- hexagonal tantalum niobium indium carbide TaNbInC(112̄0) (P6̄m2, no. 187), 6.3 Å slab: HISS density of states within about 0.2 eV of the Fermi level 0.370 states/eV per atom
- trigonal BaMoSbO₆ (P312, no. 149): PBEsol density of states within about 0.2 eV of the Fermi level 0.280 states/eV per atom, shear modulus (Hill average) 33.13 GPa, Young's modulus (Hill average) 87.90 GPa, elastic constant C11 193.6 GPa, elastic constant C12 108.9 GPa, elastic constant C13 43.47 GPa